GGA-PBEsol predicts that trigonal Al2GaCu2 (P-3m1) has a lowest optical phonon at the zone centre (negative if imaginary) of 112.6 cm⁻¹, a resistivity from phonons at 300 K (in the basal plane) of 7.813 μΩ cm, a resistivity from phonons at 300 K (along c) of 12.61 μΩ cm, an electron-phonon coupling constant λ of 0.356 and an electrons' mean free path at 300 K of 13.27 nm. HISS predicts that hexagonal ZnEuSi (P63/mmc) has a lowest optical phonon at the zone centre (negative if imaginary) of 75.37 cm⁻¹. GGA-PBEsol gives trigonal InYN2 (P3m1) a lowest optical phonon at the zone centre (negative if imaginary) of 103.6 cm⁻¹. HSE predicts that orthorhombic CuNiLaCa (Amm2) (uniaxially strained by -4.5% along [001]) has a lowest optical phonon at the zone centre (negative if imaginary) of 78.46 cm⁻¹.